First-principles data

Within AMSET without the carriers' screening of phonons (r2SCAN's bands fitted to HSE06's, with spin-orbit coupling), Na2Sr3P4 (space group P21/c) is found to have a hole mobility at 600 K (AMSET) of 3 cm²/Vs, a (S²σ)_max for hole doping (AMSET, T = 600 K) of 2.6 μW/(cm K²), an AMSET thermopower at 600 K for 10¹⁹ cm⁻³ hole doping of 429 uV/K, a dimensionless figure of merit at 600 K, optimized over hole concentration, for an assumed phonon thermal conductivity of 0.15, a second-best-axis μp at 600 K computed with AMSET of 5 cm²/Vs and a hole POP scattering rate at 600 K (undoped crystal) of 364.4 per ps. Within AMSET without the carriers' screening of phonons (r2SCAN's bands fitted to HSE06's, with spin-orbit coupling), ordered AgIn0.5Ga0.5O2 (space group P-3m1) is found to have a hole mobility at 600 K (AMSET) of 3 cm²/Vs, a (S²σ)_max for hole doping (AMSET, T = 600 K) of 16.9 μW/(cm K²), an AMSET thermopower at 600 K for 10¹⁹ cm⁻³ hole doping of 603 uV/K, a dimensionless figure of merit at 600 K, optimized over hole concentration, for an assumed phonon thermal conductivity of 0.74, a second-best-axis μp at 600 K computed with AMSET of 4 cm²/Vs and a hole POP scattering rate at 600 K (undoped crystal) of 239.5 per ps. Within AMSET, without screening, in r2SCAN with spin-orbit coupling, FeSi2 (space group Cmce) (temperature: 600, carriers: holes, doping: 19) is found to have a hole mobility at 600 K (AMSET) of 40 cm²/Vs, an AMSET thermopower at 600 K for 10¹⁹ cm⁻³ hole doping of 393 uV/K and a (S²σ)_max for hole doping (AMSET, T = 600 K) of 21.4 μW/(cm K²). PSe2 (space group P21) was studied in AMSET without the carriers' screening of phonons (r2SCAN's bands fitted to HSE06's, with spin-orbit coupling), where its hole mobility at 600 K (AMSET) equals 7 cm²/Vs, its (S²σ)_max for hole doping (AMSET, T = 600 K) equals 6.5 μW/(cm K²), its AMSET thermopower at 600 K for 10¹⁹ cm⁻³ hole doping equals 474 uV/K, its dimensionless figure of merit at 600 K, optimized over hole concentration, for an assumed phonon thermal conductivity equals 0.34, its second-best-axis μp at 600 K computed with AMSET equals 8 cm²/Vs and its hole POP scattering rate at 600 K (undoped crystal) equals 127.7 per ps.